First-principles data

crystal & space group & case & theory & remark & work function [eV] \\
\hline
Au8Ag3Al2 & Cmmm & (010) surface, 7.5 Å film & HSE12 & doubtful: the k-mesh, or the interpolation on it, may be too coarse & 4.20 \\
(100) Rh2CoSb surface & I4/mmm & 3.9 Å film & r²SCAN & - & 4.49 \\
Ni5Al & P-62m & (10-10) surface, 7.4 Å film & LDA & - & 4.38 \\
(110) Zr3AlN surface & Cmcm & 6.4 Å film & BEEF-vdW & - & 3.58 \\
(010) AuSn3Sb surface & P21/c & 8.9 Å film & HSE & - & 4.22 \\
SmPt2Ge2 & P4/nmm & (100) surface, 4.3 Å film & PBEsol+SOC & - & 3.97 \\
(001) Al5S8 surface & F-43m & 4.9 Å film & r²SCAN & - & 6.39 \\
Co2AgAl & P-6m2 & (11-20) surface, 6.7 Å film & HSE & - & 4.20 \\
(110) orthorhombic palladium monosilicide surface & - & 8.7 Å film & rev-vdW-DF2 & - & 4.80 \\
ordered HfS1.5Te0.5 & - & Sb at the Te position in a sheet, 1 in 6 & r²SCAN & - & 5.20 \\
Ta3CSe3 & R-3 & two-dimensional (2D) nanosheet, 2 layers & r²SCAN & - & 4.72 \\
LaY2RhPd2Sn3 & Amm2 & (010) surface, 12.9 Å film & AM05 & - & 2.81 \\